Calculated properties

- CrCoPt6 (space group P4mm), -1% biaxial strain in the (001) plane: PBEsol cell volume per atom 14 A^3/atom
- CdHgTe$_8$Zn$_6$ (space group Cm, monoclinic), uniaxial [010] strain of +3%: PBEsol cell volume per atom 30 A^3/atom